Relaxed structures from a DFT study of these cases:
- a 2-atom Sn cluster on TiN(111), with a full layer of O in the places of the next N
- a single Sn adatom on TiN(111), with a full layer of O in the places of the next N
- a 3-atom Sn cluster on TiN(111), with a full layer of O in the places of the next N
- a 4-atom Sn cluster on TiN(111), with a full layer of O in the places of the next N

They can include metastable forms and reference structures, such as a clean host or a free molecule. Learned potentials proposed many of the starting structures, and made any amorphous part.

A slab (N36O24Sn4Ti48), relaxed in PBEsol with the first 48 atoms held:
112
Lattice="10.3475 0 0 -5.1737 8.9612 0 0 0 27.7" pbc="T T F"
O 1.725 0 2
O 6.898 0 2
O -0.862 1.494 2
O 4.311 1.494 2
O 1.725 2.987 2
O 6.898 2.987 2
O -0.862 4.481 2
O 4.311 4.481 2
O -3.449 5.974 2
O 1.725 5.974 2
O -0.862 7.468 2
O 4.311 7.468 2
Ti 3.449 0 2.95
Ti 8.623 0 2.95
Ti 0.862 1.494 2.95
Ti 6.036 1.494 2.95
Ti -1.725 2.987 2.95
Ti 3.449 2.987 2.95
Ti 0.862 4.481 2.95
Ti 6.036 4.481 2.95
Ti -1.725 5.974 2.95
Ti 3.449 5.974 2.95
Ti -4.312 7.468 2.95
Ti 0.862 7.468 2.95
N 0 0 4.17
N 5.174 0 4.17
N 2.587 1.494 4.17
N 7.761 1.494 4.17
N 0 2.987 4.17
N 5.174 2.987 4.17
N -2.587 4.481 4.17
N 2.587 4.481 4.17
N 0 5.974 4.17
N 5.174 5.974 4.17
N -2.587 7.468 4.17
N 2.587 7.468 4.17
Ti 1.725 0 5.389
Ti 6.898 0 5.389
Ti -0.862 1.494 5.389
Ti 4.311 1.494 5.389
Ti 1.725 2.987 5.389
Ti 6.898 2.987 5.389
Ti -0.862 4.481 5.389
Ti 4.311 4.481 5.389
Ti -3.449 5.974 5.389
Ti 1.725 5.974 5.389
Ti -0.862 7.468 5.389
Ti 4.311 7.468 5.389
N 8.624 0.003 6.597
N 0.868 1.494 6.596
N 6.036 1.494 6.593
N -1.723 2.984 6.597
N 3.451 2.99 6.597
N 0.862 4.481 6.597
N 6.033 4.481 6.597
N -1.727 5.969 6.596
N 3.446 5.979 6.596
N -4.311 7.468 6.597
N 0.859 7.468 6.597
N -1.723 8.958 6.597
Ti 0.003 0.005 7.803
Ti 5.179 0.009 7.809
Ti 2.597 1.494 7.805
Ti 7.751 1.494 7.809
Ti 0.004 2.982 7.803
Ti 5.179 2.979 7.809
Ti 2.589 4.486 7.803
Ti 7.755 4.472 7.805
Ti -0.006 5.974 7.804
Ti 5.168 5.975 7.803
Ti -2.584 7.462 7.804
Ti 2.582 7.477 7.805
N -0.857 1.494 9.026
N 4.31 1.494 9.02
N 1.714 2.989 9.03
N 6.899 2.989 9.02
N -0.855 4.489 9.029
N 4.309 4.485 9.026
N -3.445 5.985 9.029
N 1.729 5.964 9.03
N -0.865 7.463 9.026
N 4.319 7.459 9.03
N -3.46 8.959 9.03
N 1.725 8.96 9.02
Ti 3.422 0.005 10.198
Ti 6.036 1.494 10.168
Ti -1.716 3.013 10.197
Ti 3.423 2.982 10.198
Ti 6.054 4.502 10.198
Ti 0.88 7.447 10.198
Ti 3.458 8.936 10.198
Ti 0.869 1.494 10.276
Ti 0.862 4.481 10.282
Ti -1.728 5.969 10.276
Ti 3.446 5.98 10.277
Ti -4.311 7.468 10.282
O -0.005 0.008 11.209
O 2.597 1.494 11.209
O -0.005 2.979 11.209
O 2.596 4.48 11.209
O 7.756 4.473 11.208
O -0.004 5.983 11.209
O 5.169 5.966 11.209
O -2.577 7.469 11.209
O 2.582 7.476 11.209
O 5.178 0.007 11.3
O 7.753 1.494 11.3
O 5.178 2.981 11.3
Sn 8.212 1.503 13.425
Sn 4.953 3.378 13.426
Sn -0.218 8.574 13.428
Sn 6.04 1.498 15.241
